Calculated properties

Compound	Symmetry	System	Method	Remark	Result	experiment
InAl2AsSb2	Imm2	(010) surface, 19.4 Å film	r²SCAN+rVV10	-	calculated Eg^dir 1.331 eV	-
Cu5AgAl9	C2	-	r²SCAN	-	mean atomic volume 14.2 Å^3/atom	-
chalcopyrite CuGaS2	I-42d	Se substituting for S, 1 in 16	GGA-PBEsol	-	calculated largest energy gap near the Fermi level 0.673 eV; calculated E_LUMO − E_HOMO 0.673 eV	undoped CuGaS2 (chalcopyrite, I-42d): band gap 2.53 eV (298 K, direct)
CrAu8Ag2(100) slab	P-1	9.8-Å-thick slab	HISS	not the ground state; doubtful: it includes the strain energy of another functional's geometry	surface energy 1.08 J m-2	-
ordered W0.25Mo0.75SSe	Pmm2	Se_Mo[0] (site 1 of 3), 24 atoms per supercell, pure elements as reference	optB88-vdW	doubtful: it includes the strain energy of another functional's geometry	ΔEf 6.44 eV	-
Co3NiSi2	Pmn2_1	V_Si[0] (next to 8 Co and 2 Ni), 24-atom host supercell	GGA-PBEsol	-	D(E) averaged from about 0.4 eV below to about 0.4 eV above EF 1.024 states/eV per atom; spin polarisation in the vicinity of the Fermi level -20.06 %; total spin magnetic moment of the cell 6.139 μB; max. atomic spin moment ms 0.817 μB	-
Fe4Co3Ni	Pmmm	-	SCAN+rVV10	-	D(E) averaged from about 0.4 eV below to about 0.4 eV above EF 0.713 states/eV per atom; spin polarisation in the vicinity of the Fermi level -62.18 %; max. atomic spin moment ms 3.035 μB	-
HfTiSi	P4/nmm	(001) surface, 14.5 Å film	GGA-PBEsol	-	calculated energy gap 0.00 eV	-
Co3In7	Im-3m	neutral In vacancy (4-fold site), 40-atom cell, In-rich	GGA-PBEsol	-	ΔEf 2.32 eV	-
Hf2Cu2Ga(100) slab	P4/mbm	13.0-Å-thick slab	MACE-MPA-0 (machine-learned potential)	-	surface energy 1.70 J m-2	-
Y4Sb3Bi	Pm-3m	Sb_Bi[0], 32 atoms per supercell, pure elements as reference	SevenNet-l3i5+D3(BJ) (machine-learned potential)	-	ΔEf -0.62 eV	-
Sr4MoVO8	Cmmm	-	GGA-PBEsol	-	D(E) averaged from about 0.4 eV below to about 0.4 eV above EF 0.315 states/eV per atom; spin polarisation in the vicinity of the Fermi level 27.66 %; max. atomic spin moment ms 0.816 μB	-
ZrTa2Pt2Se10	P-3m1	neutral Pt vacancy, 45-atom cell, from the pure elements	DFT-LDA	doubtful: it includes the strain energy of another functional's geometry	ΔEf 3.18 eV	-
TiIrPt2	P4/mmm	Ni substituting for Pt, 1 in 16	r²SCAN+rVV10	-	D(E) averaged from about 0.4 eV below to about 0.4 eV above EF 0.495 states/eV per atom	-
Zr5CN4	Immm	(010) surface, 4.6 Å film	HSE	doubtful	D(E) averaged from about 0.2 eV below to about 0.2 eV above EF 0.452 states/eV per atom	-
Ga3Al3PAs5	P1	V_Ga[0] (site 2 of 3), 24 atoms per supercell, pure elements as reference	GGA-PBEsol	doubtful	ΔEf 3.22 eV	-
Ga2B4As3Sb3	P3m1	Al_B (site 3 of 4), substituted fraction x = 1/12	HSEsol	-	calculated largest energy gap near the Fermi level 0.723 eV; calculated E_LUMO − E_HOMO 0.723 eV	-
MgCd2S2Te(11-20) slab	P3m1	4.2-Å-thick slab	HISS+SOC	-	calculated Eg^dir 3.602 eV	-
Co5Pd(10-10) slab	P-3m1	13.1-Å-thick slab	r²SCAN	-	mean NN distance 2.433 Å; slab thickness between the outermost nuclei 12.34 Å; minimum interatomic distance 2.377 Å	-
Mg5Ni	P-62m	V_Mg[0] (next to 10 Mg and 2 Ni), 36-atom host supercell	SCAN	-	D(E) averaged from about 0.4 eV below to about 0.4 eV above EF 0.448 states/eV per atom	-
CaInGaF6	P312	Li_i[0], 27-atom host supercell	r²SCAN+rVV10	-	total spin magnetic moment of the cell 1 μB; max. atomic spin moment ms 0.126 μB	-
PtPdAgB(11-20) slab	R3m	7.7-Å-thick slab	r²SCAN	-	D(E) averaged from about 0.2 eV below to about 0.2 eV above EF 0.287 states/eV per atom	-
La6CSb2	Fm-3m	-	MACE-MPA-0 (machine-learned potential)	-	ΔEf -0.60 eV/atom	-
trigonal dilithium hexafluorozirconate(10-11) slab	-	6.3-Å-thick slab	r²SCAN	-	E_vac − E_VBM 10.32 eV	-
CrB-type manganese monoboride	-	Lu_Mn, 25% Lu doping	r²SCAN	-	D(E) averaged from about 0.4 eV below to about 0.4 eV above EF 0.437 states/eV per atom; spin polarisation in the vicinity of the Fermi level -14.93 %; total spin magnetic moment of the cell 7.969 μB; max. atomic spin moment ms 3.097 μB	-
Sc5GeSe5	C2/m	-	r²SCAN+SOC	-	ΔEf -1.80 eV/atom	-
Cu2Al(001) slab	Cmcm	8.5-Å-thick slab	WC	-	work function Φ 4.68 eV	-
Hf2PtSe3Te3	-	Br substituting for Se (site 2 of 3) in a sheet, 1 in 9	r²SCAN	doubtful	energy of substitution -0.40 eV	-
ordered Mn2Ga0.5Al2.5(010) slab	C2/m	7.9-Å-thick slab	r²SCAN+rVV10	-	calculated energy gap 0.00 eV	-
Pt6Cu5Al	C2/m	Zn_Cu (site 3 of 3), substituted fraction x = 1/15	WC	-	D(E) averaged from about 0.4 eV below to about 0.4 eV above EF 0.583 states/eV per atom	-
VRh2Ga	P4/mmm	neutral vanadium-on-Ga antisite, 32 atoms per supercell, pure elements as reference	r²SCAN+SOC	-	ΔEf 0.71 eV	-
spinel zinc gallium oxide	Fd-3m	Ti_Zn, substituted fraction x = 1/4	DD-PBE0	doubtful: the moment doesn't fit the electron count, so bands are partly filled on this k-mesh	calculated largest energy gap near the Fermi level 3.868 eV; calculated E_LUMO − E_HOMO 0.000 eV; total spin magnetic moment of the cell 1.75 μB; max. atomic spin moment ms 1.287 μB	-